With r²SCAN+D4, we obtain for silicon telluride [P-31m, #162] an energy of formation of 0.00 eV/atom. When Si2Te3 (P-31c) is measured, the formation enthalpy is -18.3 kcal/mol (mass spectrometry of vapour).
With HSE06, on the structure from r²SCAN+U, of the electrons alone, at long wavelengths, we obtain for MnBa2O3 [C2/c, #15] a birefringence of 0.019 and a refractive index of 2.003.
Calculations on the (001) surface of KSrN4 [C2/m] with r²SCAN+rVV10 yield a work function of 1.90 eV.
Calculations on Bi4Te5S [R-3m] with HSE06 yield a calculated band gap of 0.70 eV.
Calculations on GaZnHf [P-6m2, #187] with PBEsol yield a net moment of 0.00 μB/atom.
Calculations on an In2Ag2TeSe3(20-1) slab [C2, #5] with r²SCAN+rVV10 yield a surface energy of 0.43 J/m2.
Calculations on Sr-åkermanite (strontium magnesium disilicate) [P-42_1m, #113] with r²SCAN+rVV10 yield a net moment of 0.00 μB/atom.
Calculations on AuLi8 [I4/mmm, #139] with Ziman's formula (on r²SCAN's electron-phonon coupling, with PBEsol's spin-orbit correction) yield a rise of the phonon-limited resistivity with temperature at 300 K of 0.377 % per K.
With r2SCAN, we obtain for InZr4C2 [Cmcm, #63] a phonon-limited resistivity at 300 K of 40.1 μΩ cm.
With r²SCAN+rVV10, we obtain for ThBa3Se7 [Imm2, #44] a calculated band gap of 1.18 eV.
Calculations on NaI3O8 [P-4, #81] with r2SCAN yield a net moment of 0.00 μB/atom.
With r2SCAN, we obtain for Pt3Y4Si [Pmm2, #25] an energy of formation of -1.22 eV/atom.